Compound, System, Theory, Remark, Result
the reaction Rh(acac)(CO)2* + H* → Rh(CO)2* + Hacac* on Rh(111) precovered with 10.2 H per nm², "1.57 nm² cell, Hacac: acetylacetone (enol), acac: acetylacetonate", r2SCAN+rVV10//rev-vdW-DF2, "the same calculation in rev-vdW-DF2 missed its lab check on clean surfaces' barriers; the barrier may be too low, as DFT didn't follow the whole path; DFT didn't follow the whole path; the slab's lower magnetic state isn't used", activation barrier from the separately adsorbed reactants 1.74 eV
gas-phase dissociation YCl2(OEt) → YCl2 + OEt, -, r2SCAN-D4//ωB97X-D3(BJ), not checked against measurements; a structure keeps a stray imaginary mode, bond dissociation energy at 0 K 4.84 eV